First-principles data

| Formula | System | Method | Remark | Bond dissociation energy at 0 K [eV] |
|---|---|---|---|---|
| gas-phase dissociation PhCN → C7H4N (SMILES N#Cc1[c]cccc1) + H | parent molecule: benzonitrile | CCSD(T)//ωB97X-D3(BJ) | not checked against measurements | 4.87 |
| gas-phase dissociation TeMe(NHMe) → TeMe + NHMe | - | PBE0-D3(BJ)//ωB97X-D3(BJ) | not checked against measurements | 1.87 |
| splitting of a free MgClI molecule into neutral MgCl and I fragments | - | r2SCAN-D4//ωB97X-D3(BJ) | not checked against measurements | 3.35 |
| splitting of a free IrI(CO)2 molecule into neutral Ir(CO)2 and I fragments | - | PBE0-D3(BJ)//ωB97X-D3(BJ) | not checked against measurements; includes a large, rough spin-orbit shift | 2.91 |
| gas-phase dissociation CuCp(PH3) → Cu(PH3) + Cp | - | ωB97M-V//ωB97X-D3(BJ) | not checked against measurements | 3.61 |
| gas-phase dissociation SiMe2(OSiH3) → SiMe(OSiH3) + CH3 | - | r2SCAN-D4//ωB97X-D3(BJ) | not checked against measurements | 2.43 |
| gas-phase dissociation AcOMe → CH3C(O)OCH2 + H | parent molecule: methyl acetate | r2SCAN-D4//ωB97X-D3(BJ) | not checked against measurements; a structure keeps a stray imaginary mode | 3.95 |
| loss of OH from SiCl2(OH)2 to give SiCl2(OH) in the gas phase | - | B2GP-PLYP-D3(BJ)//ωB97X-D3(BJ) | not checked against measurements | 5.60 |
| the gas-phase dissociation CHClI → CHCl + I | - | PBE0-D3(BJ)//ωB97X-D3(BJ) | not checked against measurements; a ground state's spin is unsure | 2.66 |
| splitting of a free CoH(CO) molecule into neutral Co(CO) and H fragments | - | PBE0-D3(BJ)//ωB97X-D3(BJ) | not checked against measurements | 2.99 |
| loss of OH from Ta(OH)2 to give Ta(OH) in the gas phase | - | PBE0-D3(BJ)//ωB97X-D3(BJ) | not checked against measurements; a ground state's spin is unsure | 5.78 |
| gas-phase dissociation ZrF2(NMe2) → ZrF2 + NMe2 | - | ωB97M-V//ωB97X-D3(BJ) | not checked against measurements; a ground state's spin is unsure | 4.12 |
| gas-phase dissociation Ta(OMe)2 → Ta(OMe) + OCH3 | - | ωB97M-V//ωB97X-D3(BJ) | not checked against measurements; a ground state's spin is unsure | 5.42 |
| the gas-phase dissociation InMe3(OH2) → InMe2(OH2) + CH3 | - | CCSD(T)//ωB97X-D3(BJ) | not checked against measurements | 2.82 |
| splitting of a free BF(OH2) molecule into neutral B(OH2) and F fragments | - | ωB97M-V//ωB97X-D3(BJ) | not checked against measurements; the neutral has a lower form | 7.70 |
| gas-phase dissociation AlMe(tBu) → AlMe + tBu | - | CCSD(T)//ωB97X-D3(BJ) | not checked against measurements | 1.33 |
| splitting of a free SiClI2 molecule into neutral SiI2 and Cl fragments | - | r2SCAN-D4//ωB97X-D3(BJ) | not checked against measurements | 3.19 |
| splitting of a free RuCl2(CO)2 molecule into neutral RuCl(CO)2 and Cl fragments | - | r2SCAN-D4//ωB97X-D3(BJ) | not checked against measurements | 2.98 |
| gas-phase dissociation HfF4(SMe2) → HfF3(SMe2) + F | - | PBE0-D3(BJ)//ωB97X-D3(BJ) | not checked against measurements | 6.82 |
| gas-phase dissociation Ge(dmamp) → Ge + dmamp | dmamp: 1-dimethylamino-2-methyl-2-propoxo | B2GP-PLYP-D3(BJ)//ωB97X-D3(BJ) | not checked against measurements; an atom's spin-orbit lowering may be too small | 4.50 |
| the gas-phase dissociation TiH2Cl → TiHCl + H | - | PBE0-D3(BJ)//ωB97X-D3(BJ) | not checked against measurements | 2.40 |
| gas-phase dissociation MgH(tBu) → Mg(tBu) + H | - | PBE0-D3(BJ)//ωB97X-D3(BJ) | not checked against measurements | 2.64 |
| gas-phase dissociation SnH2(py) → SnH2 + pyridine | py: pyridine | r2SCAN-D4//ωB97X-D3(BJ) | not checked against measurements | 1.01 |
| splitting of a free MoBr2 molecule into neutral MoBr and Br fragments | - | ωB97M-V//ωB97X-D3(BJ) | not checked against measurements | 3.22 |
| splitting of a free RhFCl2 molecule into neutral RhFCl and Cl fragments | - | ωB97M-V//ωB97X-D3(BJ) | not checked against measurements | 1.87 |
| gas-phase dissociation SbH2(NMe2) → SbH(NMe2) + H | - | PBE0-D3(BJ)//ωB97X-D3(BJ) | not checked against measurements | 2.53 |
| gas-phase dissociation SeH(iPr) → SeH + iPr | - | r2SCAN-D4//ωB97X-D3(BJ) | not checked against measurements | 2.36 |
| gas-phase dissociation InMe(NMe2)2 → InMe(NMe2) + NMe2 | - | r2SCAN-D4//ωB97X-D3(BJ) | not checked against measurements | 2.16 |
| the gas-phase dissociation SnCl2(NMe3) → SnCl2 + NMe3 | - | r2SCAN-D4//ωB97X-D3(BJ) | not checked against measurements | 1.15 |
| splitting of a free GeF2Br molecule into neutral GeFBr and F fragments | - | r2SCAN-D4//ωB97X-D3(BJ) | not checked against measurements | 3.29 |
| splitting of a free MoCl3I molecule into neutral MoCl2I and Cl fragments | - | ωB97M-V//ωB97X-D3(BJ) | not checked against measurements | 3.35 |
| splitting of a free MoH2Cl3 molecule into neutral MoHCl3 and H fragments | - | PBE0-D3(BJ)//ωB97X-D3(BJ) | not checked against measurements | 1.83 |